First-principles data

formula & space group & case & functional & remark & result \\
\hline
SiO2 on Si(001) & - & O atom (bonded to 2 Si at 1.62 to 1.63 Å with an angle of 148°; 2.0 Å from the defect's centre; 0.7 Å into the Si from the interface) at a Si dangling bond (backed by two Si and one O) with added F (charge 0; 0.7 Å into the Si from the interface) in a stack & PBEsol ΔSCF on HSE06 geometries & atoms' shifts narrowly missed their lab check; one small model of the interface & O 1s core-level shift relative to the same atom in the defect-free structure 0.15 eV; initial-state part of the defect-induced O 1s BE shift (same atom, with vs. without the defect) 0.12 eV; final-state contribution to the O 1s core-level shift relative to the same atom without the defect 0.03 eV \\
amorphous ZrO2 on amorphous Al2O3 & - & O atom (bonded to 3 Al at 1.85 to 1.99 Å; 3.4 Å from the defect's centre; 1.6 Å into the amorphous Al2O3 from the interface) at interstitial H (charge +1; 2.2 Å into the amorphous Al2O3 from the interface) in a stack & r2SCAN ΔSCF on HSE06 geometries & atoms' shifts narrowly missed their lab check; one small model of the interface; includes a wider rearrangement of the stack; includes this model's interface dipole & O 1s BE shift (reference: mean peak position inside the amorphous ZrO2, defect absent) 1.27 eV \\
tetragonal SrTiO3 & I4/mcm & W on Ti's site, charge +2, atom: O with 1 W at 1.91 Å, 1 Ti at 2.08 Å and 4 Sr at 2.72 to 2.92 Å, 1.9 Å from the defect & HSE06 ΔSCF on r2SCAN geometries & such values missed their lab check & O 1s XPS chemical shift vs. the equivalent site in the defect-free crystal 0.72 eV; ΔEB(O 1s) relative to the perfect-crystal O site average 0.72 eV \\
amorphous In-Ga-Zn oxide (In:Ga:Zn = 4:1:1) & - & O atom (neighbours In at 2.08 Å (which has 5 O), In at 2.16 Å (6 O), In at 2.17 Å (6 O), In at 2.50 Å (6 O)), defect-free, quenched sample 2 & HSE06 ΔSCF on r2SCAN geometries & not checked against measurements; a learned potential made the glass & O 1s binding energy relative to the average for oxygen in the defect-free film -0.32 eV \\
TiN(001)/monoclinic ZrO2(010)/TiN(001) capacitor with excess oxygen (5.5 atoms/nm²) & - & O atom (bonded to 1 H at 1.02 Å, 1 Ti at 2.02 Å and 1 Zr at 2.06 Å; bonded to the added H; 2.0 Å into the monoclinic ZrO2(010) from the electrode's outer plane) at H on O's site (2.0 Å into the monoclinic ZrO2(010) from the electrode's outer plane) in a stack & LAK ΔSCF on r2SCAN geometries & atoms' shifts narrowly missed their lab check; one small model of the interface; includes a wider rearrangement of the stack; atoms move off their sites & O 1s core-level shift relative to the same atom in the defect-free structure 1.36 eV \\
rutile germanium dioxide & - & V_O–V_O pair, charge 0, atom: O with 2 Ge at 1.81 to 1.82 Å, 2.8 Å from the defect & r2SCAN ΔSCF & such values missed their lab check & EB(O 1s) − EB(O 1s, perfect crystal) -1.12 eV; O 1s initial-state CLS vs. defect-free bulk -1.02 eV; final-state contribution to the O 1s core-level shift relative to the perfect crystal -0.10 eV \\
bare Al(111) & - & O atom (bonded to 3 Al of the surface) of the adsorbed product of the step MoO2Cl2 → MoOCl2* + O*, coverage 0.91 per nm² & r2SCAN ΔSCF on r2SCAN+rVV10 geometries & not checked against measurements; the product may have lower forms & chemical shift of the oxygen 1s binding energy relative to oxygen bonded to molybdenum in MoO2Cl2 vapour, corrected by adding the work function of the adsorbate-free surface -3.29 eV; O 1s CLS in the initial-state approximation, relative to O bonded to Mo in gas-phase MoO2Cl2, after addition of the adsorbate-free slab's work function -1.33 eV; electronic relaxation part of the work-function-corrected oxygen 1s XPS shift vs. O attached to Mo in MoO2Cl2 vapour (Φ of the adsorbate-free surface added) -1.96 eV \\
amorphous InGaZnO4 & - & O atom (neighbours Ga at 1.84 Å (which has 4 O), Zn at 1.95 Å (4 O), In at 2.09 Å (5 O); 2.58 Å from the defect) at an O vacancy holding one H (charge +1; as H on metal; the missing O was bonded to 1 In, 1 Ga and 1 Zn; nearest metals Zn at 2.0 Å, Ga at 2.0 Å, In at 2.5 Å, Ga at 2.7 Å and Ga at 3.1 Å) & r2SCAN ΔSCF & not checked against measurements; a learned potential made the glass; without the cell's charged background, about 0.2 eV higher per unit of positive charge & O 1s binding energy relative to the average for oxygen in the defect-free film 0.44 eV \\
orthorhombic HfO2(100) on amorphous SiO2 & - & O atom (bonded to 2 Hf at 1.93 to 1.95 Å with an angle of 118°; 0.4 Å into the orthorhombic HfO2 from the interface) in a stack & PBEsol ΔSCF on HSE06 geometries & atoms' shifts narrowly missed their lab check; one small model of the interface & ΔEB(O 1s) relative to the average in the orthorhombic HfO2 interior -0.70 eV; initial-state part of the O 1s shift (relative to the mean line inside the orthorhombic HfO2) -0.75 eV; final-state (screening) part of the O 1s shift (relative to the mean line inside the orthorhombic HfO2) 0.05 eV \\
α-alumina & R-3c & H_i–O_i pair, charge -1, atom: O with 4 Al at 1.82 to 1.99 Å and 3 O at 2.08 to 2.23 Å, part of the defect & HSE06 ΔSCF on r2SCAN geometries & such values missed their lab check & EB(O 1s) − EB(O 1s, perfect crystal) -1.88 eV \\
Si(001)-supported HfO2/SiO2 containing Al dopants & - & O atom (bonded to 1 Si at 1.60 Å and 1 Hf at 1.99 Å with an angle of 129°; 2.4 Å into the amorphous SiO2 from the SiO2/HfO2 interface nearest the channel's upper face) in a stack & PBEsol ΔSCF on HSE06 geometries & atoms' shifts narrowly missed their lab check; one small model of the interface & O 1s core-level shift relative to the mean binding energy inside the amorphous SiO2 on the channel's top face -1.26 eV; initial-state contribution to the O 1s core-level shift relative to the mean line position inside the amorphous SiO2 on the upper face of the channel -0.69 eV; total minus initial-state O 1s core-level shift, both relative to the mean line inside the amorphous SiO2 on the channel's upper face -0.57 eV \\
amorphous HfO2 on amorphous InGa3Zn2O8 & - & O atom (bonded to 1 Ga at 1.89 Å, 1 Zn at 1.99 Å and 1 Hf at 2.10 Å; 0.7 Å into the amorphous InGa3Zn2O8 from the interface) in a stack & r2SCAN ΔSCF on HSE06 geometries & atoms' shifts narrowly missed their lab check; one small model of the interface & O 1s core-level shift with respect to the mean binding energy in the a-InGa3Zn2O8 interior -0.49 eV \\
amorphous phase of In-Ga-Zn-O with 2:2:1 cation stoichiometry & - & O atom (neighbours Zn at 2.04 Å (which has 4 O), In at 2.06 Å (5 O), In at 2.25 Å (5 O), Zn at 2.27 Å (4 O); 2.63 Å from the defect) at interstitial H (charge -1; as H on metal; nearest metals Ga at 1.7 Å, Zn at 1.7 Å, In at 3.0 Å, Ga at 3.0 Å and In at 3.2 Å) & HSE06 ΔSCF on r2SCAN geometries & not checked against measurements; a learned potential made the glass; usually not the lowest form at this charge; includes a lasting rearrangement of the glass; without the cell's charged background, about 0.2 eV higher per unit of positive charge & O 1s binding energy relative to the average for oxygen in the defect-free film -0.29 eV \\
clean NiSi(010) slab (Miller indices referred to the Pnma cell with b shortest) & - & O atom (bonded to 2 Si of the surface) of reacted O3 (split into O (on Si) and 2 × O (on Ni and Si)), areal coverage of 0.89 per square nanometer & RPBE ΔSCF on r2SCAN+rVV10 geometries & not checked against measurements; the thin slab distorts; the surface is metastable, as it has a lower form; other products may be lower & O 1s core-electron binding energy shift (ΔCEBE) from O-bound O in O3 vapor, vacuum-referenced by adding the adsorbate-free surface's work function -6.62 eV \\
AlN (aluminum nitride) & - & O_N–S_N pair, charge 0, atom: O with 3 Al at 1.76 to 1.88 Å, part of the defect & r2SCAN ΔSCF & such values missed their lab check & O 1s BE shift referenced to the oxygen-on-nitrogen defect with charge +1 -2.78 eV; O 1s initial-state CLS vs. O_N (q = +1) -2.72 eV; final-state component of the O 1s CLS (vs. O_N with q = +1) -0.06 eV \\
amorphous phase of In-Ga-Zn-O with 3:1:2 cation stoichiometry & - & O atom (of a hydroxyl; neighbours In at 2.20 Å (which has 6 O), In at 2.23 Å (6 O), In at 2.27 Å (5 O); H at 0.999 Å; 1.0 Å from the defect) at interstitial H (charge +1; as a hydroxyl; nearest metals In at 2.6 Å, In at 2.6 Å, In at 2.7 Å, Ga at 2.8 Å and Ga at 2.9 Å) & LAK ΔSCF on r2SCAN geometries & a learned potential made the glass; without the cell's charged background, about 0.2 eV higher per unit of positive charge & O 1s binding energy relative to the average for oxygen in the defect-free film 1.47 eV \\
4H-SiC(0001)/Al2O3 interface structure & - & O atom (bonded to 3 Al at 1.74 to 1.84 Å; 4.1 Å into the amorphous Al2O3 from the interface at the C face (000-1) of 4H-SiC) in a stack & r2SCAN ΔSCF on HSE06 geometries & atoms' shifts narrowly missed their lab check; one small model of the interface & O 1s core-level shift with respect to the mean binding energy in the a-Al2O3 interior -0.54 eV \\
alpha-quartz silica & P3_221 & point defect V_Si, charge -4, atom: O with 1 Si at 1.54 Å, 1.7 Å from the defect & r2SCAN ΔSCF & such values missed their lab check; an unsure alignment & EB(O 1s) − EB(O 1s, perfect crystal) -6.75 eV; O 1s initial-state CLS vs. defect-free bulk -6.18 eV \\
ordered Hf0.5Zr0.5O2 & Pc & F_O–H_i pair, polar orthorhombic phase, Hf and Zr in alternate (001) planes, charge 0, on the O site with 2 Zr at 2.04 to 2.16 Å and 1 Hf at 2.13 Å, atom: O with 2 Zr at 2.14 to 2.15 Å and 2 Hf at 2.16 to 2.27 Å, 4.3 Å from the defect & r2SCAN ΔSCF & such values missed their lab check & O 1s XPS chemical shift vs. the equivalent site in the defect-free crystal 0.23 eV; ΔEB(O 1s) relative to the perfect-crystal O site average 0.46 eV; initial-state O 1s binding-energy shift with respect to the corresponding site in the pristine crystal 0.22 eV; final-state term of the O 1s CLS (referenced to the equivalent site in the defect-free bulk) 0.01 eV \\
hydroxyl-covered monoclinic HfO2(-111) with OH densities of 2.3 nm⁻² (terminal) and 2.3 nm⁻² (bridging) & - & O atom (bonded to C, and to Hf of the surface; O-C 1.18 Å, O-surface Hf 2.43 Å) of intact adsorbed CoCp(CO)2, areal coverage of 0.76 per square nanometer & PBEsol ΔSCF on r2SCAN+rVV10 geometries & not checked against measurements; a bond of the surface opens; less sure, as electrons probably drifted into a level that the hole pulls down & core-level O 1s binding-energy shift (relative to O bonded to C in gaseous CoCp(CO)2) -0.99 eV \\
amorphous oxide of In and Zn in the atomic ratio 2:1 & - & O atom (neighbours Zn at 1.92 Å (which has 4 O), In at 2.04 Å (5 O), In at 2.09 Å (5 O); 3.88 Å from the defect) at an O vacancy holding one H (charge +1; as H on metal; the missing O was bonded to 3 In and 1 Zn; nearest metals Zn at 2.2 Å, In at 2.2 Å, In at 2.3 Å, In at 2.3 Å and Zn at 3.4 Å) & r2SCAN ΔSCF & not checked against measurements; a learned potential made the glass; without the cell's charged background, about 0.2 eV higher per unit of positive charge & O 1s binding energy relative to the average for oxygen in the defect-free film -0.27 eV \\
pristine tungsten (110) substrate & - & O atom (bonded to H and C, and to W of the surface) of intact adsorbed acetic acid, areal coverage of 0.88 per square nanometer & r2SCAN ΔSCF on r2SCAN+rVV10 geometries & not checked against measurements; at best metastable, as a reacted form is lower & XPS chemical shift of O 1s vs. O bonded to H and C in the free AcOH molecule, corrected by adding the adsorbate-free surface's work function -1.88 eV; initial-state part of the O 1s shift (relative to O bonded to H and C in gaseous AcOH, after adding the adsorbate-free surface's work function) 1.45 eV; final-state (screening) part of the O 1s shift (relative to O bonded to H and C in gaseous AcOH, after adding the adsorbate-free surface's work function) -3.33 eV \\
SnO(001) capped with amorphous Al2O3 & - & O atom (bonded to 4 Al at 1.79 to 2.17 Å; 5.7 Å into the amorphous Al2O3 from the interface) in a stack & HSE06 ΔSCF on HSE06+D3(BJ) geometries & atoms' shifts narrowly missed their lab check; one small model of the interface; includes this model's interface dipole & O 1s CLS vs. mean BE inside SnO 1.85 eV \\
bare Si(100), with buckled dimers (p(2×2)) & - & O atom (bonded to C, and to Si of the surface) of intact adsorbed HCHO, coverage 0.85 per nm² & HSE06 ΔSCF on r2SCAN+rVV10 geometries & not checked against measurements & O 1s core-level shift (CLS) from the line of O bound to C in gas-phase HCHO -3.29 eV \\
sinoite (disilicon dinitride oxide) & - & point defect N_O, charge -1, atom: O with 2 Si at 1.63 Å, 3.4 Å from the defect & PBEsol ΔSCF on r2SCAN geometries & such values missed their lab check & EB(O 1s) − EB(O 1s, perfect crystal) -0.66 eV \\
amorphous HfO2 capacitor with TiN(001) electrodes & - & O atom (bonded to 3 Hf at 2.01 to 2.27 Å; 1.7 Å from the defect's centre; 3.5 Å into the amorphous HfO2 from the electrode's outer plane) at an O vacancy (2.0 Å into the amorphous HfO2 from the electrode's outer plane) in a stack & r2SCAN ΔSCF & atoms' shifts narrowly missed their lab check; one small model of the interface; the stack has a lower, rebuilt form; the shift's zero is unsure by a few tenths of an eV & O 1s CLS vs. the mean BE 3–5.5 Å from the metal in defect-free a-HfO2 0.01 eV \\
β-Ga2O3 & C2/m & Si on Ga's site next to interstitial O, charge +1, on the Ga site with 4 O at 1.84 to 1.87 Å and the O site with 3 Ga at 1.84 to 1.94 Å, atom: O with 1 O at 1.44 Å and 2 Ga at 1.93 Å, bonded to the defect's own O & PBEsol ΔSCF on r2SCAN geometries & such values missed their lab check & O 1s XPS chemical shift vs. the equivalent site in the defect-free crystal 2.37 eV; ΔEB(O 1s) relative to the perfect-crystal O site average 2.15 eV \\
amorphous phase of In-Ga-Zn-O with 1:1:4 cation stoichiometry & - & O atom (of a hydroxyl; neighbours Zn at 2.00 Å (which has 4 O), In at 2.28 Å (5 O), In at 2.42 Å (3 O); H at 0.979 Å; 0.98 Å from the defect) at interstitial H (charge -1; as a hydroxyl; nearest metals Zn at 2.5 Å, Zn at 2.6 Å, In at 2.7 Å, In at 2.8 Å and Zn at 2.9 Å) & r2SCAN ΔSCF & a learned potential made the glass; it may ionize in a larger cell; metals trap two of the electrons, and in HSE06 such forms are almost never as stable as charge +1; without the cell's charged background, about 0.2 eV higher per unit of positive charge & O 1s binding energy relative to the average for oxygen in the defect-free film 1.61 eV \\
In2O3 with an amorphous structure & - & O atom (neighbours In at 2.04 Å (which has 4 O), In at 2.08 Å (6 O), In at 2.15 Å (5 O); 2.31 Å from the defect) at an O vacancy (charge 0; the missing O was bonded to 4 In; nearest metals In at 1.8 Å, In at 2.0 Å, In at 2.6 Å, In at 3.0 Å and In at 3.7 Å) & HSE06 ΔSCF on r2SCAN geometries & not checked against measurements; a learned potential made the glass; it may ionize in a larger cell & O 1s binding energy relative to the average for oxygen in the defect-free film 0.32 eV \\
non-crystalline HfO2 layer over a non-crystalline Al2O3 underlayer & - & O atom (bonded to 1 Al at 1.83 Å and 2 Hf at 2.09 to 2.13 Å; 2.8 Å from the defect's centre; 1.7 Å into the amorphous HfO2 from the interface) at an O vacancy (charge 0; 3.1 Å into the amorphous HfO2 from the interface) in a stack & HSE06 ΔSCF & atoms' shifts narrowly missed their lab check; one small model of the interface & O 1s BE shift (reference: mean peak position inside the amorphous HfO2, defect absent) 0.56 eV \\
non-crystalline HfO2 layer over a non-crystalline In3GaZn2O8 underlayer & - & mean line of the regular O atoms inside the amorphous HfO2 in a stack & r2SCAN ΔSCF on HSE06 geometries & one small model of the interface; includes this model's interface dipole & O 1s core-level shift with respect to the mean binding energy in the a-In3GaZn2O8 interior -0.14 eV \\
amorphous In-Ga-Zn oxide (In:Ga:Zn = 2:3:1) & - & O atom (neighbours Ga at 1.85 Å (which has 4 O), In at 2.09 Å (5 O), In at 2.17 Å (5 O); 2.74 Å from the defect) at an O vacancy holding one H (charge -1; as H on metal; the missing O was bonded to 2 In, 1 Ga and 1 Zn; nearest metals In at 1.5 Å, In at 1.8 Å, In at 2.6 Å, In at 2.8 Å and Ga at 3.4 Å) & LAK ΔSCF on r2SCAN geometries & not checked against measurements; a learned potential made the glass; metals trap two of the electrons, and in HSE06 such forms are almost never as stable as charge +1; without the cell's charged background, about 0.2 eV higher per unit of positive charge & O 1s binding energy relative to the average for oxygen in the defect-free film 0.35 eV \\